1. α-cristobalite SiO2(101) with 4.9 single silanols per nm², etch step (*O)SnF3 + H2O(g) → *OH + SnF3(OH)(g) (H2O breaking the last Sn-O back bond; once the site has reacted with 2 HF; Sn in place of the reacting Si atom; the site also has a dative bond to *OH), 1.63 nm² cell: transition-state theory on RPBE//r2SCAN+rVV10 (remark: r2SCAN+rVV10 missed its lab check on barriers; a higher saddle may lie on the way; other bonds change too; the products lie above the transition state; the saddle may be that of another motion; this method's largest rise lies between other states) log10 reaction rate (s⁻¹ per free site, from gas, 1 Torr, 250 °C) 3.2, log10 reaction rate (s⁻¹ per free site, from gas, 1 Torr, 600 °C) 3.0, log10(k/s⁻¹) for barrier crossing from the adsorbed state at 25 °C 6.1, log10(k/s⁻¹) for barrier crossing from the adsorbed state at 250 °C 9.6, log10(k/s⁻¹) for barrier crossing from the adsorbed state at 600 °C 11.4